Simulation summary

Compound & Space group & Functional & Remark & Energy relative to fcc [meV per atom] \\
\hline
hcp Pt & - & r²SCAN & doubtful: it includes the strain energy of another functional's geometry & 66.76 \\
Ni & Im-3m & RPBE & doubtful: it includes the strain energy of another functional's geometry & 96.13 \\
Au & Im-3m, #229 & EAM (force field) & - & 60.77 \\